DFT results

At the rigid-ion Morse (force field) level, tetragonal Zr$_{3}$GeO$_{8}$ (I-42m, no. 121) (-1% uniaxial deformation along [110]) shows an energy relative to the unstrained cell of 0.676 meV/atom and a uniaxial stress, positive in tension of -1.974 GPa.
At the DFT-r2SCAN level, tetragonal Ag$_{2}$AlInTe$_{4}$ (I-4, no. 82) (+1.6% equibiaxial strain in (001)) shows an energy relative to the unstrained cell of 2.110 meV/atom and a mean in-plane stress, positive in tension of 0.650 GPa.
At the MACE-MPA-0 (machine-learned potential) level, monoclinic MnMoGe$_{2}$ (P2$_{1}$, no. 4) (-2% equibiaxial strain in (001)) shows an energy relative to the unstrained cell of 9.462 meV/atom and a mean in-plane stress, positive in tension of -5.291 GPa.
According to DFT (LDA), orthorhombic Mg$_{5}$ZnO$_{6}$ (Cmmm, no. 65) (+0.5% equibiaxial strain in (001)) has an energy relative to the unstrained cell of 0.478 meV/atom and a mean in-plane stress, positive in tension of 1.629 GPa.